Q: What does GGA-PBE give for LuPdCd [P-62m, No. 189] (wavelength: 633, thickness: 10)?
A: The lowest principal plasma energy is 3.40 eV, the R(633 nm) is 59 %, the plasmonic quality factor −ε1/ε2 at 633 nm is 0.56, the L* is 79, the redness (a*) is -1 and the color coordinate b* is 10.

Q: What does r²SCAN+rVV10 give for CaMgGaN [Pmmn, No. 59]?
A: The lowest principal plasma energy is 0.82 eV, the fraction of incident solar radiation absorbed by a flat surface is 43 %, the plasmonic quality factor −ε1/ε2 at 633 nm is 0.43, the R(633 nm) is 51 %, the visible light transmission (VLT) at 10 nm film thickness is 48 % and the difference in %R between polarizations (λ = 633 nm) is 62 points.